TlCdRhI₆ (space group P312, No. 149) was studied in r2SCAN-L, where its calculated Eg (direct) equals 1.353 eV.
Within HSE06+D3, InSe (space group R-3m) is found to have a calculated Eg (direct) of 1.157 eV. In the lab, InSe (layered) shows a smallest direct gap of 1.42 eV (optical).
Within HSE06, ordered Ca₂Zn₀.₅Cd₀.₅As₂ (space group Cm, No. 8) is found to have a calculated Eg (direct) of 1.702 eV.
Be2Zn2Se3S (space group Cm) was studied in HSE06, where its calculated Eg (direct) equals 3.576 eV.